Calculated properties

Task: estimate the DFT-r2SCAN result for NaAsS2 (P21/c).
Answer: enthalpy of formation -0.72 eV per atom

In the lab, EuS (Fm-3m) shows a formation enthalpy of -443.5 kJ/mol (rock-salt, 298 K).
Task: estimate the RPBE result for rock-salt EuS (Fm-3m).
Answer: enthalpy of formation -2.08 eV per atom

Task: estimate the r²SCANh result for perovskite KZnF3 (Pm-3m, No. 221).
Answer: enthalpy of formation -2.88 eV per atom

Task: estimate the r²SCANh result for monoclinic BiMnO3 (C2/c, No. 15).
Answer: enthalpy of formation -1.65 eV per atom